r²SCAN gives Ca1 Rh1 Zr1 [P4/nmm] a magnitude of e²qQ/h at the Zr site of 23.2 MHz, a highest pure quadrupole resonance frequency of zirconium of 6.97 MHz, a Vzz(Rh) of -4.30 ×10²¹ V/m² and a rhodium electric field gradient (EFG) asymmetry parameter of 0.00.
r²SCAN gives Mn1 N1 Zn1 [R3m] a magnitude of e²qQ/h at the Mn site of 24.7 MHz, a highest pure quadrupole resonance frequency of manganese of 7.25 MHz, a Vzz(N) of -0.70 ×10²¹ V/m², a nitrogen electric field gradient (EFG) asymmetry parameter of 0.28, a magnitude of e²qQ/h at the N site of 0.348 MHz and a highest pure quadrupole resonance frequency of nitrogen of 0.285 MHz.
r2SCAN+rVV10 gives niobium oxide trifluoride [Cmcm] a magnitude of e²qQ/h at the O site of 1.25 MHz and a highest pure quadrupole resonance frequency of oxygen of 0.343 MHz.
r2SCAN+U+rVV10 gives Br3 Cl1 Cu1 Rb2 [Immm] a magnitude of e²qQ/h at the Cu site of 43.4 MHz, a highest pure quadrupole resonance frequency of copper of 21.7 MHz, a Vzz(Cl) of 16.5 ×10²¹ V/m², a chlorine electric field gradient (EFG) asymmetry parameter of 0.10, a magnitude of e²qQ/h at the Cl site of 32.5 MHz and a highest pure quadrupole resonance frequency of chlorine of 16.3 MHz.
r2SCAN+U predicts that B2 Ba2 Fe2 Mg1 O18 P4 [P-1] has a magnitude of e²qQ/h at the Mg site of 27.6 MHz, a highest pure quadrupole resonance frequency of magnesium of 7.80 MHz, a Vzz(Fe) of 12.5 ×10²¹ V/m², an iron electric field gradient (EFG) asymmetry parameter of 0.26, a Vzz(B) of -1.18 ×10²¹ V/m² and a boron electric field gradient (EFG) asymmetry parameter of 0.22.
r2SCAN+rVV10 predicts that SrPtBi [Pnma] has a magnitude of e²qQ/h at the Bi site of 207 MHz and a highest pure quadrupole resonance frequency of bismuth of 34.3 MHz.
r2SCAN+U+rVV10 predicts that Cl9 Cs1 Mn4 [I4_1/a] has a magnitude of e²qQ/h at the Mn site of 10.1 MHz and a highest pure quadrupole resonance frequency of manganese of 2.77 MHz.
r²SCAN predicts that Ir3 Ni1 Sc2 [R-3m] has a magnitude of e²qQ/h at the Ni site of 3.77 MHz and a highest pure quadrupole resonance frequency of nickel of 1.89 MHz.